Simulation summary

Crystal  Symmetry  Case  Method  Remark  Density of states within about 0.2 eV of the Fermi energy [states/eV per atom]
TiNb4  C2/m  +0.8% uniaxial strain along [100]  vdW-DF-cx  -  1.447
PdAu5Ga2Bi2  P3m1  -  r2SCAN  -  0.340
L10 TiRh  -  +3% uniaxial strain along [001]  HSE06  doubtful: the average over energy may be far from the value at the Fermi level itself, and can even change the other way  0.726
tetragonal Pt8Zr  I4/mmm, #139  -  BLYP  -  1.046
tetragonal Ti3Fe4Ga  P4/mmm, #123  +3% biaxial strain in the (001) plane  AM05  doubtful  0.803
tetragonal Zr3Fe2Au  P4/mmm, #123  -  r2SCAN  -  0.669
PdZrF6  R-3  -  r²SCAN+rVV10  -  1.061
hexagonal Mg2ZnAl  P63/mmc, #194  -  r²SCAN+D4  doubtful  0.299